| Compound | Space group | System | Theory | Remark | Defect formation energy [eV] |
|---|---|---|---|---|---|
| GeSi7 | P-4m2, No. 115 | neutral interstitial oxygen atom, in-plane strain: -3% biaxial, plane: (001), cell size: 32 atoms, μ_Si at the Si-rich limit | SevenNet-l3i5 (machine-learned potential) | - | -1.76 |
| Ti2SSe3 | P3m1, No. 156 | neutral interstitial hydrogen atom, vs. pure elements, 24 atoms/cell | DFT-LDA | doubtful: it includes the strain energy of another functional's geometry | 0.36 |
| W3GeSi5 | Cm, No. 8 | neutral tungsten vacancy (next to 10 Si), vs. pure elements, 27 atoms/cell | GGA-PBE | - | 3.04 |
| ZnCd4Se4Te | Cm, No. 8 | neutral selenium vacancy (site 4 of 4), vs. pure elements, 30 atoms/cell | MS2 | doubtful: it includes the strain energy of another functional's geometry | 3.16 |
| IrRhO4 | Cmmm, No. 65 | neutral interstitial nitrogen atom, vs. pure elements, 24 atoms/cell | r2SCAN meta-GGA | doubtful: it includes the strain energy of another functional's geometry | 3.65 |
| WTl2Cl6 | Fm-3m, No. 225 | neutral tungsten vacancy, vs. pure elements, 36 atoms/cell | r2SCAN+SOC | - | 0.55 |
| NiAs-type SnCu | P63/mmc | neutral O interstitial, 32-atom cell, Cu-rich | DFT-LDA | - | -0.80 |
| Fe2CoNiB4 | Pm | neutral Fe-on-Ni antisite, 32-atom cell, from the pure elements | PET-OMat-S (machine-learned potential) | - | -0.22 |